First-principles data

## Ti5Tl2O11(100) (C2/m)
r2SCAN+U+rVV10 results
surface energy: 0.21 J m-2

## Co4GaGeAs2 (Pm), (10-1) surface
r2SCAN+rVV10 results
surface energy: 1.85 J m-2